DFT results

Compound, Space group, System, measured, Method, Remark, Result
MnRh2Pt6, C2/m, -, -, BLYP, not the ground state, density of states within about 0.2 eV of the Fermi energy 1.348 states/eV per atom; DOS spin polarization near E_F 26.88 %; maximum site-projected spin moment 3.544 μB
Pt2Al, Pmma, "-3% biaxial strain in the (100) plane, other dimensions held", -, MACE-MPA-0 (machine-learned potential), -, strain energy 46.68 meV/atom; mean in-plane stress σ_∥ (positive = tensile) -18.30 GPa
Mn2B, Fddd, +3% biaxial strain in the (100) plane, -, TPSS, -, density of states within about 0.4 eV of the Fermi energy 1.097 states/eV per atom
SrV2MoO8, C2/m, -2.25% biaxial strain in the (010) plane, -, MACE-MPA-0 (machine-learned potential), -, strain energy 5.277 meV/atom; mean in-plane stress σ_∥ (positive = tensile) -2.414 GPa
Ni2AuIn2, P3m1, at 16 GPa, -, r2SCAN+SOC, -, computed VBM–CBM gap 0.00 eV
C2H3As, Cmc21, -, -, HSE12, -, computed VBM–CBM gap 4.38 eV
Ru4AuGa5, P4/mmm, -, -, PET-MAD-S 1.6 (machine-learned potential), -, G_H 65.44 GPa; Young's modulus (Voigt–Reuss–Hill average) 173.6 GPa; single-crystal elastic constant C11 266.0 GPa; single-crystal elastic constant C12 114.2 GPa; single-crystal elastic constant C13 113.9 GPa; single-crystal elastic constant C33 286.9 GPa
Mn5PdCo6, Cmmm, -, -, r2SCAN meta-GGA, -, total magnetic moment per atom 2.25 μ_B/atom
alpha-NaHg, -, -, formation enthalpy -42.6 kJ/mol (298 K), DFT-LDA, doubtful: it includes the strain energy of another functional's geometry, E_form -0.27 eV/atom
HgAl8, I4/mmm, -, -, PET-MAD-S 1.6 (machine-learned potential), -, E_form 0.07 eV/atom
NpNi2Ge2, I4/mmm, -, -, HSE06 hybrid DFT, "doubtful: the cells may be in different spin or electronic states, so their differences needn't come from the stated change", maximum site-projected spin moment 3.244 μB
ScTi4In5, P4/mmm, -, -, r2SCAN meta-GGA, -, total magnetic moment per atom 0.03 μ_B/atom
Cs2ScRuO6, Fm-3m, -, -, r2SCAN meta-GGA, -, E_form -1.78 eV/atom
FeCo3Al2, P4/mmm, +0.5% uniaxial strain along [001], -, WC, -, computed VBM–CBM gap 0.00 eV
Co7Ge, Fm-3m, -, -, PET-OMat-S (machine-learned potential), -, G_H 78.62 GPa; Young's modulus (Voigt–Reuss–Hill average) 198.7 GPa; single-crystal elastic constant C11 200.1 GPa; single-crystal elastic constant C12 110.0 GPa; single-crystal elastic constant C44 114.1 GPa; Poisson's ratio (Hill) 0.264
LaYIr2Zn, Pmmn, -, -, r2SCAN meta-GGA, -, cell parameter a 5.902 Å; b-axis lattice constant 8.470 Å; unit-cell edge length c 8.401 Å; density ρ 10.72 g/cm3; average distance from each atom to its closest neighbor 2.735 Å; shortest Ir–neighbor distance in the first coordination shell 2.553 Å
SnAsS3, R-3, -, -, r2SCAN+rVV10, -, cell volume per atom 25.4 Å^3/atom
NbMo2Pt2Si6, Cm, -, -, r2SCAN meta-GGA, -, cell volume per atom 14.4 Å^3/atom
kotulskite (PdTe), P63/mmc, -, "formation enthalpy -9 kcal/mol, or -0.195 eV/atom (298 K)", DFT-LDA, -, E_form -0.39 eV/atom
CrMo2C2, R-3m, -, -, SevenNet-l3i5 (machine-learned potential), -, single-crystal elastic constant C44 105.3 GPa; Poisson's ratio (Hill) 0.365; longitudinal wave velocity of the polycrystalline aggregate 7.285 km/s; S-wave velocity of the polycrystalline material 3.360 km/s; θ_D from elastic constants 504.2 K
Pb5H10N2Te2, C2/c, at 6 GPa, -, r2SCAN+rVV10, -, harmonic average of the effective mass of holes over crystal directions 0.282 m0
Hf3ZrRu4, C2/m, -, -, HSE06 hybrid DFT, doubtful: it includes the strain energy of another functional's geometry, E_form -0.98 eV/atom
GaB3N4, Imm2, -, -, HSE06@PBE, -, computed min. direct gap 3.624 eV
Zr2AuNiCu2In2, P-4m2, -, -, DFT-LDA, doubtful: it includes the strain energy of another functional's geometry, E_form -0.37 eV/atom
VB2F8, C2/m, -, -, r2SCAN+D3(BJ), -, maximum site-projected spin moment 2.727 μB
CrMo2Mn6Si3, C2/m, -, -, r2SCAN meta-GGA, -, average Cr-site bond length (8 nearest neighbors) 2.444 Å
InGa2AlAs4, P-42m, -, -, r2SCAN meta-GGA, -, bulk elastic modulus 69 GPa
Zr2FeIr2CoAl2, P-4m2, +1% uniaxial strain along [001], -, GGA-PBEsol, -, average transverse strain -0.364 %
Mg3Ag2P2Te, P4/mmm, -, -, GGA-PBEsol, -, density of states within about 0.2 eV of the Fermi energy 0.398 states/eV per atom
Ba6Pd5O15, R32, -, -, vdW-DF2, -, cell volume per atom 16.7 Å^3/atom
antifluorite Mg2C, -, -, bulk modulus 87 GPa (cubic), GGA-PBEsol, -, bulk elastic modulus 96 GPa
LiFeBr2I2, C2, +0.75% biaxial strain in the (001) plane, -, HSE06 hybrid DFT, -, cell parameter a 9.202 Å; b-axis lattice constant 11.29 Å; unit-cell edge length c 6.388 Å; density ρ 3.312 g/cm3; average distance from each atom to its closest neighbor 2.456 Å; shortest I–neighbor distance in the first coordination shell 2.552 Å